Calculated properties

Compound; Case; Theory; Remark; ¹¹⁵In C_Q [MHz]
a-InGaZnO (In:Ga:Zn = 4:1:1); In atom (bonded to 5 O at 2.02 to 2.22 Å), defect-free, quenched sample 5; r2SCAN with semicore states; "such values missed their lab check, which had only other elements; a learned potential made the glass"; 145